| compound | space group | system | functional | d_min(Cu–X) in bulk, X = any neighboring atom, charge state +1 [Å] | net charge on the copper atom from Löwdin population analysis, for the bulk defect with total charge +1 [e] |
|---|---|---|---|---|---|
| cubic CdTe | F-43m, no. 216 | interstitial Cu at the Cd core of the Frank partial of interstitial type, b = 1/3⟨111⟩, ξ = ⟨110⟩, SF plane (111), best core geometry from the search, supercell length 18.5 Å per defect along the line | r2SCAN | 2.64 | 0.50 |